DFT results

Pb1 S3 Se1 Sn3 (Amm2)
functional: PET-OMat-S (machine-learned potential)
remark: doubtful: the cell and its end members may not have kept one structure
E$_{mix}$ (ref. PbSn$_{3}$Se$_{4}$ and PbSn$_{3}$S$_{4}$, both Cmmm): 3.897 meV per atom

Cu1 P2 Y1 (I$\bar{4}$m2)
functional: PET-OMat-S (machine-learned potential)
formation energy from the elements: -0.83 eV atom⁻¹

Y10PN (P2/m)
functional: HISS
average volume per atom: 29.7 Å³ per atom

Ga1 Ge1 Mo6 (Pm$\bar{3}$)
functional: PBEsol
polycrystalline longitudinal sound velocity: 6.511 km s⁻¹
transverse elastic wave velocity in the polycrystal: 3.585 km s⁻¹
Debye temperature from elastic constants: 484.3 K